Calculated properties

We ran PBEsol on La_Y in Y₃AlO (yttrium aluminum oxide) (Pm3̄m) (1 in 24) and found that its density of states within about 0.4 eV of the Fermi energy is 0.542 states/eV per atom.
When a Sn₂Si₅C(010) slab (Cm) (7.7 Å film) is calculated with LDA, the density of states within about 0.2 eV of the Fermi energy is 0.206 states/eV per atom.
When Ni_Pt (next to 12 Pt) in intermetallic Pt₇Sn (Fm3̄m) (1 in 28) is calculated with PBEsol, the energy of substitution is 0.1 eV.
We ran r2SCAN+SOC on an intermetallic ZrIr₂(001) slab (I4₁/amd) (6.2 Å film) (remark: doubtful: it includes the strain energy of another functional's geometry) and found that its surface energy per unit area is 2.5 J/m2.
When Sn substituting for As in Al6N3P2As (Pm) (1 in 4) is calculated with PBEsol, the energy of substitution is 1.9 eV.
When the (10-10) surface of NbMo6 (R-3) (10.2 Å film) is calculated with MACE-MPA-0 (machine-learned potential), the surface energy per unit area is 3.0 J/m2.
When an intermetallic Pd₂Au₈Ag(110) slab (C2/m) (7.8 Å film) is calculated with r2SCAN, the surface energy per unit area is 1.3 J/m2.
When the (010) surface of CsInBr3 (P-1) (15.0 Å film) is calculated with HSE06, the electron affinity is 2.7 eV.
We ran PBEsol on a neutral Ti-on-Ga antisite (site 3 of 4) in Sc2TiGa9 (P4/mmm) (24-atom cell) and found that its density of states within about 0.4 eV of the Fermi energy is 0.500 states/eV per atom.
We ran r2SCAN+SOC on As_Sb in CsNaCd₂Sb₂ (cesium sodium cadmium antimonide) (P3̄m1) (1 in 8) and found that its density of states within about 0.4 eV of the Fermi energy is 0.045 states/eV per atom.
When the (11-20) surface of ZrCuSn (P63mc) (6.6 Å film) is calculated with HSE06, the E_vac − E_F is 4.2 eV.
When RbLiZnO₂ (rubidium lithium zinc oxide) (C2/m) is calculated with HSE06, the calculated widest DOS gap near the Fermi level E_F is 3.813 eV and the calculated HOMO-LUMO energy gap ΔE_HL is 3.813 eV.